DFT results

Compound, Case, Method, Remark, Result
reaction Ni(CH2CHCH2)(Cp)* → Ni(Cp)* + CH2CHCH2* on Si-terminated NiSi2(111) precovered with 7.8 Cl per nm², A = 1.15 nm², harmonic transition-state theory on optB88-vdW//rev-vdW-DF2, "the same calculation in rev-vdW-DF2 missed its lab check on clean surfaces' barriers; the surface itself rearranges; the layer rearranges into a higher form than its reference, and a lower one may exist; may be too fast, as any rise to the separated fragments isn't counted", "log10 of the forward rate constant in s⁻¹ at 200 °C -6.2; log10 of the forward rate constant in s⁻¹ at 300 °C -3.0; log10 of the forward rate constant in s⁻¹ at 400 °C -0.7; log10 of the reactive sticking probability at 300 °C, assuming no blocking by the layer -13.0"
"*AlH(CH3)2 → *AlH(CH3) + *CH3 on IrAl(110) (Al/Ir-terminated, Ir precoverage 15.6 nm⁻²)", A = 1.02 nm², harmonic transition-state theory on r²SCAN+rVV10//rev-vdW-DF2, the same calculation in rev-vdW-DF2 missed its lab check on clean surfaces' barriers; a bond is so stretched that an adsorbate may be little more than its pieces; a pose with a barely broken bond is lower; an adsorbed state may be short-lived; it may split as it lands; further bonds break past the saddle, log10 of the forward rate constant in s⁻¹ at 200 °C 9.3; log10 of the forward rate constant in s⁻¹ at 300 °C 9.9; log10 of the forward rate constant in s⁻¹ at 400 °C 10.3
formation of CHOH* and O* from HCOOH* on the Ir(211) slab with EtCp preadsorbed at a surface density of 1.6 nm⁻², A = 1.82 nm², harmonic transition-state theory on rev-vdW-DF2, this method missed its lab check on clean surfaces' barriers, "log10 of the forward rate constant in s⁻¹ at 200 °C 5.7; log10 of the forward rate constant in s⁻¹ at 300 °C 6.8; log10 of the forward rate constant in s⁻¹ at 400 °C 7.7; log10(k_rev/s⁻¹) at 300 °C, per site at unit coverages 0.7"
reaction Cu(P(CH3)3)(Cp)* → Cu(P(CH3)3)* + (Cp)* on Al-terminated θ-CuAl2(001) precovered with 6.0 C2H5 per nm², A = 1.83 nm², harmonic transition-state theory on optB88-vdW//rev-vdW-DF2, "the same calculation in rev-vdW-DF2 missed its lab check on clean surfaces' barriers; the surface itself rearranges; it may split as it lands; the saddle has no imaginary mode on a rigid slab; the layer rearranges into a higher form than its reference, and a lower one may exist; the search may have missed a lower arrangement of the layer; getting through the layer probably has a higher barrier; may be too fast, as any rise to the separated fragments isn't counted", log10 of the forward rate constant in s⁻¹ at 200 °C -12.6; log10 of the forward rate constant in s⁻¹ at 300 °C -8.8; log10 of the forward rate constant in s⁻¹ at 400 °C -6.1
reaction of adsorbed Al(CH3CH(CH2)CH3)2 with adsorbed RuCl4 to give adsorbed Al(CH3CH(CH2)CH3)2Cl and RuCl3 on the Al/Ru-terminated (110) surface of RuAl, -, harmonic transition-state theory on r²SCAN+rVV10//rev-vdW-DF2, the same calculation in rev-vdW-DF2 missed its lab check on barriers; the slab's lower magnetic state isn't used, "log10(k_f/s⁻¹) at 200 °C, per site at unit coverages 3.9; log10(k_f/s⁻¹) at 300 °C, per site at unit coverages 5.4; log10(k_f/s⁻¹) at 400 °C, per site at unit coverages 6.4; log10(k_rev/s⁻¹) at 300 °C, per site at unit coverages 6.6"
surface reaction CH2CHCH2_ads → CH2CHCH_ads + H_ads on single-crystal Rh(100), -, harmonic transition-state theory on optB88-vdW//rev-vdW-DF2, the same calculation in rev-vdW-DF2 missed its lab check on barriers, "log10 of the forward rate constant in s⁻¹ at 200 °C 9.2; log10 of the forward rate constant in s⁻¹ at 300 °C 9.8; log10 of the forward rate constant in s⁻¹ at 400 °C 10.2; log10(k_rev/s⁻¹) at 300 °C, per site at unit coverages 8.6"
decomposition of surface-bound CH2NC to surface-bound CH2 and CN on silicon-terminated Mo5Si3(110), -, harmonic transition-state theory on RPBE//rev-vdW-DF2, -, "log10 of the forward rate constant in s⁻¹ at 200 °C -2.2; log10 of the forward rate constant in s⁻¹ at 300 °C 0.3; log10 of the forward rate constant in s⁻¹ at 400 °C 2.1; log10(k_rev/s⁻¹) at 300 °C, per site at unit coverages -2.4"
reaction Ti(N(CH3)2)2Cl2* → Ti(N(CH3)2)2Cl* + Cl* on Al-terminated γ-TiAl(110) precovered with 5.8 C2H5 per nm², A = 1.37 nm², harmonic transition-state theory on RPBE//rev-vdW-DF2, "the surface itself rearranges; the barrier may be too high, as the path starts above the reactants' lowest state; may include the slab's own magnetism; the program warned about an electronic state; the layer rearranges into a higher form than its reference, and a lower one may exist; may include a further rebuilding of the surface; may be too fast, as any rise to the separated fragments isn't counted; the reactant is unbound in this method, so this means little", log10 of the forward rate constant in s⁻¹ at 200 °C -14.3; log10 of the forward rate constant in s⁻¹ at 300 °C -9.9; log10 of the forward rate constant in s⁻¹ at 400 °C -6.8
decomposition of surface-bound Al(CH2CHCH2)(C2H5)2 to surface-bound Al(C2H5)2 and CH2CHCH2 on aluminum-terminated NiAl(100), -, harmonic transition-state theory on rev-vdW-DF2, this method missed its lab check on barriers, "log10 of the forward rate constant in s⁻¹ at 200 °C 12.1; log10 of the forward rate constant in s⁻¹ at 300 °C 12.2; log10 of the forward rate constant in s⁻¹ at 400 °C 12.4; log10(k_rev/s⁻¹) at 300 °C, per site at unit coverages 5.7; log10 of the reactive sticking probability at 300 °C 0.0"
reaction Si3H8* → SiH3SiH2* + SiH3* on Si-terminated MnP-type RhSi(011) (axes b < a < c) precovered with 10.1 F per nm², A = 1.58 nm², harmonic transition-state theory on optB88-vdW//rev-vdW-DF2, "the same calculation in rev-vdW-DF2 missed its lab check on clean surfaces' barriers; the surface itself rearranges; the layer rearranges into a lower form than its reference; the layer has a lower arrangement that the search missed; counts from the reactant's rearranged layer; the top may be too high, as its layer is in a higher form than the reactant's; may include a further rebuilding of the surface; only an estimate, as no saddle converged", log10 of the forward rate constant in s⁻¹ at 200 °C -3.0; log10 of the forward rate constant in s⁻¹ at 300 °C -0.1; log10 of the forward rate constant in s⁻¹ at 400 °C 1.9
reaction Zr(CH3O)(MeCp)(CH3)* → Zr(MeCp)(CH3)* + CH3O* on Al-terminated D023-ZrAl3(110), -, harmonic transition-state theory on r²SCAN+rVV10//rev-vdW-DF2, the same calculation in rev-vdW-DF2 missed its lab check on barriers, "log10 of the forward rate constant in s⁻¹ at 200 °C 4.0; log10 of the forward rate constant in s⁻¹ at 300 °C 5.6; log10 of the forward rate constant in s⁻¹ at 400 °C 6.7; log10(k_rev/s⁻¹) at 300 °C, per site at unit coverages 2.8"
Zn(C2H5)2* dissociation to Zn(C2H5)* + C2H5* on C2H5-precovered Ru(0001) (4.9 C2H5 nm⁻²), A = 1.02 nm², harmonic transition-state theory on r²SCAN+rVV10//rev-vdW-DF2, "the same calculation in rev-vdW-DF2 missed its lab check on clean surfaces' barriers; an adsorbed state may be short-lived; the layer has a lower arrangement that the search missed; the search may have missed a lower arrangement of the layer; no saddle, as the path falls straight to the products; may be too fast, as any rise to the separated fragments isn't counted", log10 of the forward rate constant in s⁻¹ at 200 °C 11.3; log10 of the forward rate constant in s⁻¹ at 300 °C 11.5; log10 of the forward rate constant in s⁻¹ at 400 °C 11.6
reaction SiH2I2* → SiH2I* + I* on Ni/Si-terminated NiSi(111) precovered with 5.2 I per nm², A = 1.16 nm², harmonic transition-state theory on RPBE//rev-vdW-DF2, "it may split as it lands; the surface itself rearranges; the reactant is unbound in this method, so this means little", log10 of the forward rate constant in s⁻¹ at 200 °C -13.0; log10 of the forward rate constant in s⁻¹ at 300 °C -8.6; log10 of the forward rate constant in s⁻¹ at 400 °C -5.5
elementary step NH3* → NH2* + H* on the Si termination of TaSi2(10-12) at 7.9 nm⁻² N precoverage, A = 1.53 nm², harmonic transition-state theory on RPBE//rev-vdW-DF2, "the surface itself rearranges; the barrier may be too high, as the path starts above the reactants' lowest state; the layer rearranges into a higher form than its reference, and a lower one may exist; the search may have missed a lower arrangement of the layer; may include a further rebuilding of the surface", "log10 of the forward rate constant in s⁻¹ at 200 °C -0.1; log10 of the forward rate constant in s⁻¹ at 300 °C 2.2; log10 of the forward rate constant in s⁻¹ at 400 °C 3.8; log10(k_rev/s⁻¹) at 300 °C, per site at unit coverages -5.2"
reaction CoCp(CO)2* → CoCp(CO)* + CO* on Si-terminated CoSi2(111) precovered with 8.1 H per nm², A = 1.49 nm², harmonic transition-state theory on RPBE//rev-vdW-DF2, "the layer has a lower arrangement that the search missed; may be too fast, as any rise to the separated fragments isn't counted; the reactant is unbound in this method, so this means little", log10 of the forward rate constant in s⁻¹ at 200 °C 3.3; log10 of the forward rate constant in s⁻¹ at 300 °C 4.8; log10 of the forward rate constant in s⁻¹ at 400 °C 5.9
reaction W(C6H6)2* → W(cyclo[CCHCHCHCHCH])(C6H6)* + H* on W(110), -, harmonic transition-state theory on r²SCAN+rVV10//rev-vdW-DF2, the same calculation in rev-vdW-DF2 missed its lab check on barriers, log10 of the forward rate constant in s⁻¹ at 200 °C 7.7; log10 of the forward rate constant in s⁻¹ at 300 °C 8.6; log10 of the forward rate constant in s⁻¹ at 400 °C 9.2; log10 of the reactive sticking probability at 300 °C 0.0
reaction Mo(PhEt)2* → Mo(PhEt)* + PhEt* on Mo(110) precovered with 0.6 PhEt per nm², "1.75 nm² cell, PhEt: ethylbenzene", harmonic transition-state theory on rev-vdW-DF2, "this method missed its lab check on clean surfaces' barriers; the path may rise further; only an estimate, as no saddle converged; may be too fast, as any rise to the separated fragments isn't counted", log10 of the forward rate constant in s⁻¹ at 200 °C 2.8; log10 of the forward rate constant in s⁻¹ at 300 °C 4.5; log10 of the forward rate constant in s⁻¹ at 400 °C 5.7
the reaction CH3CH2CH2N(CH3)CH3* → CH3CHCH2N(CH3)CH3* + H* on Al-terminated Ni2Al3(10-11), -, harmonic transition-state theory on r²SCAN+rVV10//rev-vdW-DF2, the same calculation in rev-vdW-DF2 missed its lab check on barriers, "log10 of the forward rate constant in s⁻¹ at 200 °C 2.9; log10 of the forward rate constant in s⁻¹ at 300 °C 4.5; log10 of the forward rate constant in s⁻¹ at 400 °C 5.6; log10(k_rev/s⁻¹) at 300 °C, per site at unit coverages -2.0; log10 of the reactive sticking probability at 300 °C -3.1"
elementary step Al(CH3)3Br* → Al(CH3)3* + Br* on the Al termination of Al3Ta(110) at 8.6 nm⁻² C precoverage, A = 1.4 nm², harmonic transition-state theory on rev-vdW-DF2, this method missed its lab check on clean surfaces' barriers; the surface itself rearranges; the layer rearranges into a lower form than its reference; the layer has a lower arrangement that the search missed; counts from the reactant's rearranged layer; may include a further rebuilding of the surface, log10 of the forward rate constant in s⁻¹ at 200 °C 7.2; log10 of the forward rate constant in s⁻¹ at 300 °C 8.4; log10 of the forward rate constant in s⁻¹ at 400 °C 9.2
"transfer of one hydrogen atom from CHCCHCC* to the surface, leaving CCCHCC*, on Al/Co-terminated CoAl(110) at an initial coverage of 14.3 Al* per nm²", A = 0.91 nm², harmonic transition-state theory on r²SCAN+rVV10//rev-vdW-DF2, the same calculation in rev-vdW-DF2 missed its lab check on clean surfaces' barriers; the surface itself rearranges; the slab's lower magnetic state isn't used, "log10 of the forward rate constant in s⁻¹ at 200 °C -3.8; log10 of the forward rate constant in s⁻¹ at 300 °C -0.7; log10 of the forward rate constant in s⁻¹ at 400 °C 1.5; log10(k_rev/s⁻¹) at 300 °C, per site at unit coverages 1.3"
reaction Hf(NH2)F* + H* → Hf(NH2)* + HF* on the Hf/N-terminated HfN(100) surface, -, harmonic transition-state theory on r²SCAN+rVV10//rev-vdW-DF2, "the same calculation in rev-vdW-DF2 missed its lab check on barriers; freeing the products takes more than this barrier; the path's real top is probably higher; only an estimate, as no saddle converged; a reactant or product has no intact minimum", "log10(k_f/s⁻¹) at 200 °C, per site at unit coverages -21.2; log10(k_f/s⁻¹) at 300 °C, per site at unit coverages -14.9; log10(k_f/s⁻¹) at 400 °C, per site at unit coverages -10.6"
surface reaction Ta(CH3)(NH)Cl* → Ta(CH3)Cl* + NH* on the N termination of ε-phase TaN(10-11), -, harmonic transition-state theory on r²SCAN+rVV10//rev-vdW-DF2, the same calculation in rev-vdW-DF2 missed its lab check on barriers; the saddle has no imaginary mode on a rigid slab, "log10 of the forward rate constant in s⁻¹ at 200 °C 1.1; log10 of the forward rate constant in s⁻¹ at 300 °C 3.1; log10 of the forward rate constant in s⁻¹ at 400 °C 4.5; log10(k_rev/s⁻¹) at 300 °C, per site at unit coverages 8.0"
elementary step *Al(N(CH3)3) → *Al + *N(CH3)3 over Pt(111), -, harmonic transition-state theory on rev-vdW-DF2, this method missed its lab check on barriers, "log10 of the forward rate constant in s⁻¹ at 200 °C -1.5; log10 of the forward rate constant in s⁻¹ at 300 °C 1.1; log10 of the forward rate constant in s⁻¹ at 400 °C 3.0; log10(k_rev/s⁻¹) at 300 °C, per site at unit coverages 6.7"
surface reaction Si2Cl6(a) → 2 SiCl3(a) on Si-terminated Mo3Si (110) precovered with 5.9 Br per square nanometre, A = 1.35 nm², harmonic transition-state theory on rev-vdW-DF2, "this method missed its lab check on clean surfaces' barriers; the layer rearranges into a higher form than its reference, and a lower one may exist; a lower path may have been missed; may be too fast, as any rise to the separated fragments isn't counted; further bonds break past the saddle", "log10 of the forward rate constant in s⁻¹ at 200 °C -12.6; log10 of the forward rate constant in s⁻¹ at 300 °C -8.3; log10 of the forward rate constant in s⁻¹ at 400 °C -5.3; log10 of the reactive sticking probability at 300 °C, assuming no blocking by the layer -22.3"
the reaction AlI2* + CuCl* → AlClI2* + Cu* on Al/Cu-terminated η2-CuAl(001) (axes b < c < a), -, harmonic transition-state theory on optB88-vdW//rev-vdW-DF2, the same calculation in rev-vdW-DF2 missed its lab check on barriers, "log10(k_f/s⁻¹) at 200 °C, per site at unit coverages 8.5; log10(k_f/s⁻¹) at 300 °C, per site at unit coverages 9.2; log10(k_f/s⁻¹) at 400 °C, per site at unit coverages 9.7; log10(k_rev/s⁻¹) at 300 °C, per site at unit coverages 9.9"
reaction Ti(CH3CH(CH3)O)4* → Ti(CH3CH(CH3)O)3* + CH3CH(CH3)O* on Si-terminated C54-TiSi2(111) precovered with 7.7 CH3 per nm², A = 1.82 nm², harmonic transition-state theory on rev-vdW-DF2, "this method missed its lab check on clean surfaces' barriers; the surface itself rearranges; an adsorbed state may be short-lived; the layer rearranges into a higher form than its reference, and a lower one may exist; a lower path, on which other bonds change too, may exist; may be too fast, as any rise to the separated fragments isn't counted", log10 of the forward rate constant in s⁻¹ at 200 °C -20.6; log10 of the forward rate constant in s⁻¹ at 300 °C -15.4; log10 of the forward rate constant in s⁻¹ at 400 °C -11.7
reaction Ni(CH2CHCH2)(Cp)* + H* → Ni(Cp)* + CH3CHCH2* on Ni-terminated δ-Ni2Si(100) (axes b < a < c) precovered with 7.6 H per nm², A = 1.05 nm², harmonic transition-state theory on rev-vdW-DF2, "this method missed its lab check on clean surfaces' barriers; the layer rearranges into a higher form than its reference, and a lower one may exist; an adsorbate's ring lies on the surface, and has nearly left its metal; the barrier may be too low, as DFT didn't follow the whole path; DFT didn't follow the whole path; may be too fast, as any rise to the separated fragments isn't counted", "log10(k_f/s⁻¹) at 200 °C, per site at unit coverages 4.9; log10(k_f/s⁻¹) at 300 °C, per site at unit coverages 6.3; log10(k_f/s⁻¹) at 400 °C, per site at unit coverages 7.3"
Rh(CH2CHCH2)(CO)2* → Rh(CH2CHCH2)(CO)* + CO* on Al(CH3)-precovered (4.0 nm⁻²) Al/Rh-terminated RhAl(110), A = 1.01 nm², harmonic transition-state theory on RPBE//rev-vdW-DF2, an adsorbed state may be short-lived, log10 of the forward rate constant in s⁻¹ at 200 °C 12.3; log10 of the forward rate constant in s⁻¹ at 300 °C 12.4; log10 of the forward rate constant in s⁻¹ at 400 °C 12.5
reaction cyclo[C(CH3)CH2CH2CHCH]* → MeCpH* + H* on Si-terminated HfSi(210) (axes b < c < a), MeCpH: 1-methylcyclopentadiene, harmonic transition-state theory on r²SCAN+rVV10//rev-vdW-DF2, the same calculation in rev-vdW-DF2 missed its lab check on barriers, "log10 of the forward rate constant in s⁻¹ at 200 °C 7.8; log10 of the forward rate constant in s⁻¹ at 300 °C 8.8; log10 of the forward rate constant in s⁻¹ at 400 °C 9.5; log10(k_rev/s⁻¹) at 300 °C, per site at unit coverages 8.1"
the reaction SiH2I2* → SiH2I* + I* on Si-terminated tetragonal MoSi2(112) precovered with 9.7 CO per nm², 1.24 nm² cell, harmonic transition-state theory on rev-vdW-DF2, "this method missed its lab check on clean surfaces' barriers; the surface itself rearranges; the layer rearranges into a lower form than its reference; an adsorbed state may be short-lived; the layer has a lower arrangement that the search missed; the barrier may be too high, as the path starts above the reactants' lowest state; counts from the reactant's rearranged layer; the top may be too high, as its layer is in a higher form than the reactant's; may include a further rebuilding of the surface", log10 of the forward rate constant in s⁻¹ at 200 °C -9.9; log10 of the forward rate constant in s⁻¹ at 300 °C -6.1; log10 of the forward rate constant in s⁻¹ at 400 °C -3.4
reaction ScCp3* → ScCp2* + (Cp)* on Al/Sc-terminated Al3Sc(111) precovered with 15.3 Al per nm², A = 2.03 nm², harmonic transition-state theory on optB88-vdW//rev-vdW-DF2, "the same calculation in rev-vdW-DF2 missed its lab check on clean surfaces' barriers; the surface itself rearranges; the layer rearranges into a higher form than its reference, and a lower one may exist; only an estimate, as no saddle converged; may be too fast, as any rise to the separated fragments isn't counted", log10 of the forward rate constant in s⁻¹ at 200 °C 5.9; log10 of the forward rate constant in s⁻¹ at 300 °C 7.0; log10 of the forward rate constant in s⁻¹ at 400 °C 7.7; log10 of the reactive sticking probability at 300 °C 0.0